Li5SbO4 [P21/m] was studied in r²SCAN, where its electric field gradient (EFG) Vzz at antimony nuclei equals -35.4 ×10²¹ V/m², its antimony electric field gradient (EFG) asymmetry parameter equals 0.21, its magnitude of e²qQ/h at the Sb site equals 465 MHz and its position of the highest-frequency peak in the antimony NQR spectrum equals 138 MHz.

WH2Br6 [C2/c] was studied in r²SCAN+U+rVV10, where its electric field gradient (EFG) Vzz at tungsten nuclei equals -15.2 ×10²¹ V/m², its tungsten electric field gradient (EFG) asymmetry parameter equals 0.39, its electric field gradient (EFG) Vzz at hydrogen nuclei equals 1.74 ×10²¹ V/m², its hydrogen electric field gradient (EFG) asymmetry parameter equals 0.02, its magnitude of e²qQ/h at the H site equals 0.120 MHz and its position of the highest-frequency peak in the hydrogen NQR spectrum equals 0.091 MHz.

Ce3YN4 [Cmmm] was studied in r²SCAN, where its electric field gradient (EFG) Vzz at yttrium nuclei equals 0.49 ×10²¹ V/m² and its yttrium electric field gradient (EFG) asymmetry parameter equals 0.98.

Within r²SCAN+rVV10, ordered Y3GeTe1.5Se0.5 [C2/m] is found to have an electric field gradient (EFG) Vzz at germanium nuclei of 0.71 ×10²¹ V/m², a germanium electric field gradient (EFG) asymmetry parameter of 0.66, a magnitude of e²qQ/h at the Ge site of 3.38 MHz, a position of the highest-frequency peak in the germanium NQR spectrum of 0.542 MHz, an electric field gradient (EFG) Vzz at selenium nuclei of -1.05 ×10²¹ V/m² and a selenium electric field gradient (EFG) asymmetry parameter of 0.99.

Within r²SCAN+U, FeAg3F7 [Cm] is found to have an electric field gradient (EFG) Vzz at iron nuclei of 2.21 ×10²¹ V/m² and an iron electric field gradient (EFG) asymmetry parameter of 0.95.

Within r²SCAN, ordered ThTa0.5Nb0.5N3 [P2_1/c] is found to have an electric field gradient (EFG) Vzz at thorium nuclei of -30.3 ×10²¹ V/m², a thorium electric field gradient (EFG) asymmetry parameter of 0.43, a magnitude of e²qQ/h at the Th site of 2276 MHz, a position of the highest-frequency peak in the thorium NQR spectrum of 660 MHz, an electric field gradient (EFG) Vzz at tantalum nuclei of 7.96 ×10²¹ V/m² and a tantalum electric field gradient (EFG) asymmetry parameter of 0.84.

Within r²SCAN, SnPdBiO6 [P-31c] is found to have an electric field gradient (EFG) Vzz at oxygen nuclei of -13.1 ×10²¹ V/m², an oxygen electric field gradient (EFG) asymmetry parameter of 0.65, a magnitude of e²qQ/h at the O site of 8.13 MHz and a position of the highest-frequency peak in the oxygen NQR spectrum of 2.28 MHz.

Within r²SCAN+rVV10, CdBiSe2Cl [C2/m] is found to have an electric field gradient (EFG) Vzz at bismuth nuclei of -23.7 ×10²¹ V/m², a bismuth electric field gradient (EFG) asymmetry parameter of 0.07, a magnitude of e²qQ/h at the Bi site of 242 MHz, a position of the highest-frequency peak in the bismuth NQR spectrum of 40.3 MHz, an electric field gradient (EFG) Vzz at chlorine nuclei of -7.22 ×10²¹ V/m² and a chlorine electric field gradient (EFG) asymmetry parameter of 0.44.

Al9Ir3Ba2 [C2/c] was studied in r²SCAN, where its electric field gradient (EFG) Vzz at barium nuclei equals -4.24 ×10²¹ V/m², its barium electric field gradient (EFG) asymmetry parameter equals 0.70, its magnitude of e²qQ/h at the Ba site equals 24.2 MHz and its position of the highest-frequency peak in the barium NQR spectrum equals 13.1 MHz.

Within r²SCAN, antiperovskite AlLu3C [Pm-3m] is found to have an electric field gradient (EFG) Vzz at lutetium nuclei of -53.3 ×10²¹ V/m², a lutetium electric field gradient (EFG) asymmetry parameter of 0.00, a magnitude of e²qQ/h at the Lu site of 4500 MHz, a position of the highest-frequency peak in the lutetium NQR spectrum of 964 MHz, an electric field gradient (EFG) Vzz at aluminum nuclei of 0.00 ×10²¹ V/m² and an electric field gradient (EFG) Vzz at carbon nuclei of 0.00 ×10²¹ V/m².

NiZr3 [P4/mmm] was studied in r²SCAN, where its electric field gradient (EFG) Vzz at nickel nuclei equals -0.70 ×10²¹ V/m², its nickel electric field gradient (EFG) asymmetry parameter equals 0.00, its magnitude of e²qQ/h at the Ni site equals 2.73 MHz and its position of the highest-frequency peak in the nickel NQR spectrum equals 1.37 MHz.

Within r²SCAN+rVV10, GaSeBr [Pmn2_1] is found to have an electric field gradient (EFG) Vzz at gallium nuclei of -2.81 ×10²¹ V/m², a gallium electric field gradient (EFG) asymmetry parameter of 0.59, a magnitude of e²qQ/h at the Ga site of 11.6 MHz, a position of the highest-frequency peak in the gallium NQR spectrum of 6.14 MHz, an electric field gradient (EFG) Vzz at selenium nuclei of -16.3 ×10²¹ V/m² and a selenium electric field gradient (EFG) asymmetry parameter of 0.09.

LaMnGe2 [Cmcm] was studied in r²SCAN, where its electric field gradient (EFG) Vzz at lanthanum nuclei equals -0.83 ×10²¹ V/m², its lanthanum electric field gradient (EFG) asymmetry parameter equals 0.56, its magnitude of e²qQ/h at the La site equals 4.15 MHz, its position of the highest-frequency peak in the lanthanum NQR spectrum equals 0.859 MHz, its electric field gradient (EFG) Vzz at manganese nuclei equals 0.39 ×10²¹ V/m² and its manganese electric field gradient (EFG) asymmetry parameter equals 0.10.

BaSr5Te6 [C2/m] was studied in r²SCAN+rVV10, where its electric field gradient (EFG) Vzz at barium nuclei equals 0.22 ×10²¹ V/m², its barium electric field gradient (EFG) asymmetry parameter equals 0.61, its magnitude of e²qQ/h at the Ba site equals 1.28 MHz and its position of the highest-frequency peak in the barium NQR spectrum equals 0.680 MHz.

NpAg2KBr8 [P-1] was studied in r²SCAN+U, where its electric field gradient (EFG) Vzz at potassium nuclei equals 1.12 ×10²¹ V/m², its potassium electric field gradient (EFG) asymmetry parameter equals 0.08, its magnitude of e²qQ/h at the K site equals 1.64 MHz, its position of the highest-frequency peak in the potassium NQR spectrum equals 0.821 MHz, its electric field gradient (EFG) Vzz at silver nuclei equals 2.70 ×10²¹ V/m² and its silver electric field gradient (EFG) asymmetry parameter equals 0.49.

Rb2CuCl4·2H2O [P4_2/mnm] was studied in r²SCAN+U, where its electric field gradient (EFG) Vzz at rubidium nuclei equals 0.70 ×10²¹ V/m², its rubidium electric field gradient (EFG) asymmetry parameter equals 0.00, its magnitude of e²qQ/h at the Rb site equals 2.26 MHz, its position of the highest-frequency peak in the rubidium NQR spectrum equals 1.13 MHz, its electric field gradient (EFG) Vzz at copper nuclei equals -15.6 ×10²¹ V/m² and its copper electric field gradient (EFG) asymmetry parameter equals 0.23.

CrLi5Cl8 [Cmmm] was studied in r²SCAN+U, where its electric field gradient (EFG) Vzz at chromium nuclei equals 0.71 ×10²¹ V/m², its chromium electric field gradient (EFG) asymmetry parameter equals 0.10, its magnitude of e²qQ/h at the Cr site equals 2.58 MHz and its position of the highest-frequency peak in the chromium NQR spectrum equals 1.29 MHz.

NpTb3Rb3S8 [R-3m] was studied in r²SCAN+rVV10, where its electric field gradient (EFG) Vzz at rubidium nuclei equals -6.11 ×10²¹ V/m², its rubidium electric field gradient (EFG) asymmetry parameter equals 0.47, its magnitude of e²qQ/h at the Rb site equals 19.7 MHz and its position of the highest-frequency peak in the rubidium NQR spectrum equals 10.2 MHz.

LaSrS2F [P4/nmm] was studied in r²SCAN, where its electric field gradient (EFG) Vzz at strontium nuclei equals 3.63 ×10²¹ V/m², its strontium electric field gradient (EFG) asymmetry parameter equals 0.00, its magnitude of e²qQ/h at the Sr site equals 26.8 MHz, its position of the highest-frequency peak in the strontium NQR spectrum equals 4.46 MHz, its electric field gradient (EFG) Vzz at lanthanum nuclei equals -9.45 ×10²¹ V/m² and its lanthanum electric field gradient (EFG) asymmetry parameter equals 0.00.

Within r²SCAN, Rh2SiAs [Pmn2_1] is found to have an electric field gradient (EFG) Vzz at silicon nuclei of 3.44 ×10²¹ V/m², a silicon electric field gradient (EFG) asymmetry parameter of 0.92, an electric field gradient (EFG) Vzz at arsenic nuclei of -9.53 ×10²¹ V/m², an arsenic electric field gradient (EFG) asymmetry parameter of 0.61, a magnitude of e²qQ/h at the As site of 71.7 MHz and a position of the highest-frequency peak in the arsenic NQR spectrum of 38.0 MHz.

CuCaBa3Si6O17 [Ama2] was studied in r²SCAN+U, where its electric field gradient (EFG) Vzz at calcium nuclei equals -0.47 ×10²¹ V/m², its calcium electric field gradient (EFG) asymmetry parameter equals 0.16, its magnitude of e²qQ/h at the Ca site equals 0.466 MHz, its position of the highest-frequency peak in the calcium NQR spectrum equals 0.100 MHz, its electric field gradient (EFG) Vzz at copper nuclei equals -8.01 ×10²¹ V/m² and its copper electric field gradient (EFG) asymmetry parameter equals 0.00.

CdTlLiSe3 [Cm] was studied in r²SCAN+rVV10, where its electric field gradient (EFG) Vzz at lithium nuclei equals -0.049 ×10²¹ V/m², its lithium electric field gradient (EFG) asymmetry parameter equals 0.94, its magnitude of e²qQ/h at the Li site equals 0.048 MHz, its position of the highest-frequency peak in the lithium NQR spectrum equals 0.027 MHz, its electric field gradient (EFG) Vzz at thallium nuclei equals -13.7 ×10²¹ V/m² and its thallium electric field gradient (EFG) asymmetry parameter equals 0.56.

Within r²SCAN, MnCo5 [C2/m] is found to have an electric field gradient (EFG) Vzz at manganese nuclei of -0.74 ×10²¹ V/m², a manganese electric field gradient (EFG) asymmetry parameter of 0.64, a magnitude of e²qQ/h at the Mn site of 5.89 MHz and a position of the highest-frequency peak in the manganese NQR spectrum of 1.65 MHz.

Rb2AsH [Cmcm] was studied in r²SCAN+rVV10, where its electric field gradient (EFG) Vzz at rubidium nuclei equals -0.69 ×10²¹ V/m², its rubidium electric field gradient (EFG) asymmetry parameter equals 0.39, its magnitude of e²qQ/h at the Rb site equals 2.24 MHz, its position of the highest-frequency peak in the rubidium NQR spectrum equals 1.15 MHz, its electric field gradient (EFG) Vzz at arsenic nuclei equals 28.4 ×10²¹ V/m² and its arsenic electric field gradient (EFG) asymmetry parameter equals 0.00.

Within r²SCAN+rVV10, PaCdBa2S5 [Cmc2_1] is found to have an electric field gradient (EFG) Vzz at cadmium nuclei of 17.9 ×10²¹ V/m² and a cadmium electric field gradient (EFG) asymmetry parameter of 0.41.

Within r²SCAN+rVV10, CeI4O12 [P4_2/n] is found to have an electric field gradient (EFG) Vzz at cerium nuclei of -4.15 ×10²¹ V/m², a cerium electric field gradient (EFG) asymmetry parameter of 0.00, an electric field gradient (EFG) Vzz at iodine nuclei of -54.6 ×10²¹ V/m², an iodine electric field gradient (EFG) asymmetry parameter of 0.27, a magnitude of e²qQ/h at the I site of 908 MHz and a position of the highest-frequency peak in the iodine NQR spectrum of 269 MHz.

Within r²SCAN+rVV10, InMgYTe3 [Cmcm] is found to have an electric field gradient (EFG) Vzz at indium nuclei of -2.25 ×10²¹ V/m², an indium electric field gradient (EFG) asymmetry parameter of 0.74, a magnitude of e²qQ/h at the In site of 42.0 MHz and a position of the highest-frequency peak in the indium NQR spectrum of 6.69 MHz.

VCs4Po4 [P4_2/nmc] was studied in r²SCAN+rVV10, where its electric field gradient (EFG) Vzz at cesium nuclei equals 3.27 ×10²¹ V/m², its cesium electric field gradient (EFG) asymmetry parameter equals 0.02, its magnitude of e²qQ/h at the Cs site equals 0.272 MHz, its position of the highest-frequency peak in the cesium NQR spectrum equals 0.058 MHz, its electric field gradient (EFG) Vzz at vanadium nuclei equals -5.30 ×10²¹ V/m² and its vanadium electric field gradient (EFG) asymmetry parameter equals 0.01.

Within r²SCAN+U, Ac2ZnCrO6 [P4/mmm] is found to have an electric field gradient (EFG) Vzz at zinc nuclei of -6.20 ×10²¹ V/m², a zinc electric field gradient (EFG) asymmetry parameter of 0.00, a magnitude of e²qQ/h at the Zn site of 18.3 MHz, a position of the highest-frequency peak in the zinc NQR spectrum of 5.48 MHz, an electric field gradient (EFG) Vzz at chromium nuclei of -4.36 ×10²¹ V/m² and a chromium electric field gradient (EFG) asymmetry parameter of 0.00.

Within r²SCAN, Sr2Mg6Ga3 [P-62m] is found to have an electric field gradient (EFG) Vzz at strontium nuclei of -0.51 ×10²¹ V/m², a strontium electric field gradient (EFG) asymmetry parameter of 0.00, a magnitude of e²qQ/h at the Sr site of 3.78 MHz, a position of the highest-frequency peak in the strontium NQR spectrum of 0.631 MHz, an electric field gradient (EFG) Vzz at gallium nuclei of -2.56 ×10²¹ V/m² and a gallium electric field gradient (EFG) asymmetry parameter of 0.76.

K2LiTiAs2 [Ibam] was studied in r²SCAN+rVV10, where its electric field gradient (EFG) Vzz at potassium nuclei equals -0.34 ×10²¹ V/m², its potassium electric field gradient (EFG) asymmetry parameter equals 0.02, its magnitude of e²qQ/h at the K site equals 0.490 MHz, its position of the highest-frequency peak in the potassium NQR spectrum equals 0.245 MHz, its electric field gradient (EFG) Vzz at lithium nuclei equals 0.104 ×10²¹ V/m² and its lithium electric field gradient (EFG) asymmetry parameter equals 0.98.

Au3MnBa2Sb4 [P-4m2] was studied in r²SCAN+rVV10, where its electric field gradient (EFG) Vzz at barium nuclei equals 2.37 ×10²¹ V/m², its barium electric field gradient (EFG) asymmetry parameter equals 0.21, its magnitude of e²qQ/h at the Ba site equals 13.5 MHz, its position of the highest-frequency peak in the barium NQR spectrum equals 6.82 MHz, its electric field gradient (EFG) Vzz at manganese nuclei equals -0.68 ×10²¹ V/m² and its manganese electric field gradient (EFG) asymmetry parameter equals 0.00.